When Sr2NiSbO6 in I4/m (at a temperature of 300 K) is calculated with r2SCAN+U, the κL along a in a single 100 nm grain is 2.9 W/(m K), the lattice thermal conductivity along the b axis within a single 100 nm grain is 2.9 W/(m K) and the lattice thermal conductivity κL of an individual 100 nm crystallite along the c axis is 2.8 W/(m K). When BiFe2InO6 in R3 is calculated with DFT-HSE06, the high-frequency dielectric constant ε∞ is 5.89, the real part of the refractive index is 2.43, the n_max − n_min is 0.135, the reflectance in the transparent region below the gap is 0.173 and the αe is 17.6 Å³ per formula unit. We ran DFT-r2SCAN on LaPtGa in Pnma and found that its rms displacement of La along the a axis at 298 K is 0.095 Å, its rms vibrational amplitude of La in the b direction at 298 K is 0.098 Å, its rms thermal displacement of La atoms parallel to c at 298 K is 0.098 Å, its rms displacement of Pt along the a axis at 298 K is 0.101 Å, its rms vibrational amplitude of Pt in the b direction at 298 K is 0.091 Å and its rms thermal displacement of Pt atoms parallel to c at 298 K is 0.099 Å. When p-type conduction in LiBaAs in P-6m2 is calculated with r2SCAN+SOC (remark: The undoped crystal's own electrons and holes change the coefficient by 10 μV/K or more up to 10¹⁸ per cm³ at 900 K, and the second set's often at heavier doping and lower temperature too. Those values hang on the gap, and on giving electrons and holes the same relaxation time. r2SCAN usually makes a gap too narrow. HSE06 gives these bands a gap of 1.20 eV), the 600 K Seebeck coefficient when doped to 1e+18 carriers per cubic centimeter is 545 uV/K, the 600 K Seebeck coefficient when doped to 1e+19 carriers per cubic centimeter is 350 uV/K, the 600 K Seebeck coefficient when doped to 1e+20 carriers per cubic centimeter is 179 uV/K and the 600 K Seebeck coefficient when doped to 1e+21 carriers per cubic centimeter is 78 uV/K. When La6Al2GeS14 in P3 is calculated with DFT-r2SCAN, the maximum phonon frequency is 500 cm^-1, the highest long-wavelength LO phonon frequency ωLO is 495 cm^-1, the average phonon frequency ⟨ω⟩ is 203 cm^-1, the Debye temperature from the first moment of the phonon density of states is 389 K, the width of the widest forbidden frequency range between phonon bands is 43 cm^-1 and the vibrational energy at 0 K is 37.7 meV/atom. We ran DFT-r2SCAN on InGaN2 in I-42d (remark: signs depend on the cell's orientation) and found that its piezoelectric coefficient d14 is 4.4 pC/N and its piezoelectric coefficient d36 is 5.2 pC/N. When p-type conduction in BaAgSeF in P4/nmm is calculated with r2SCAN+SOC, the peak thermoelectric power factor per relaxation time at 300 K for a thermopower magnitude of 100 μV/K or more is 5.7 ×10¹⁰ W/(m K² s). When Gd2O3 in R-3c (at 300 K) is calculated with DFT-r2SCAN, the κL along a in a single 100 nm grain is 5.7 W/(m K), the lattice thermal conductivity along the b axis within a single 100 nm grain is 5.7 W/(m K) and the lattice thermal conductivity κL of an individual 100 nm crystallite along the c axis is 4.6 W/(m K). We ran DFT-r2SCAN on CaMgZnF6 in P-31c and found that its phonon free energy at 50 K is 51 meV/atom, its phonon free energy at 100 K is 50 meV/atom, its phonon free energy at 200 K is 39 meV/atom, its phonon free energy at 298 K is 19 meV/atom, its phonon free energy at 600 K is -80 meV/atom and its phonon free energy at 1000 K is -269 meV/atom. When Mg2AlO2(BO3) in Pbam is calculated with DFT-r2SCAN, the maximum phonon frequency is 1432 cm^-1, the highest long-wavelength LO phonon frequency ωLO is 1432 cm^-1, the average phonon frequency ⟨ω⟩ is 519 cm^-1, the Debye temperature from the first moment of the phonon density of states is 996 K, the width of the widest forbidden frequency range between phonon bands is 238 cm^-1 and the vibrational energy at 0 K is 96.6 meV/atom. When Sr3CoRhO6 in C2/c (at a temperature of 300 K) is calculated with r2SCAN+U, the phononic part of the thermal conductivity for heat flow along the crystallographic a axis is 2.0 W/(m K), the lattice thermal conductivity along the b axis is 1.8 W/(m K) and the lattice thermal conductivity along the c axis is 2.3 W/(m K). We ran DFT-r2SCAN on Ti6CO2 in P-31m and found that its phonon free energy at 50 K is 59 meV/atom, its phonon free energy at 100 K is 58 meV/atom, its phonon free energy at 200 K is 49 meV/atom, its phonon free energy at 298 K is 33 meV/atom, its phonon free energy at 600 K is -56 meV/atom and its phonon free energy at 1000 K is -231 meV/atom. When La3TaO7 in Cmmm is calculated with DFT-r2SCAN (remark: has imaginary modes), the minimum phonon frequency (negative if imaginary) is -114 cm^-1 and the maximum phonon frequency is 881 cm^-1. When Zn5Al2S8 in I-4m2 is calculated with DFT-r2SCAN, the Zn RMS displacement per axis at 0 K is 0.048 Å, the Al RMS displacement per axis at 0 K is 0.052 Å and the S RMS displacement per axis at 0 K is 0.050 Å. When La2Mo3O12 in P-421m is calculated with DFT-r2SCAN, the ordinary index of refraction no (E ⊥ c) is 1.765 and the refractive index for light polarized along the c axis is 1.813. When p-type conduction in BiTaO4 in I41/a is calculated with r2SCAN+SOC, the 900 K Seebeck coefficient when doped to 1e+18 carriers per cubic centimeter is 790 uV/K, the 900 K Seebeck coefficient when doped to 1e+19 carriers per cubic centimeter is 592 uV/K, the 900 K Seebeck coefficient when doped to 1e+20 carriers per cubic centimeter is 393 uV/K and the 900 K Seebeck coefficient when doped to 1e+21 carriers per cubic centimeter is 198 uV/K.